Computed values

Calculations on Mo on Al's site in Ga7AlAs8 in F-43m (an ordered alloy) with DD-RSH-CAM yield a shortest Mo–As separation, defect charge 0 of 2.48 Å, an off-center displacement of Mo (charge state 0) of 0.08 Å, a shortest Mo–As separation, defect charge -1 of 2.42 Å and an off-center displacement of Mo (charge state -1) of 0.02 Å.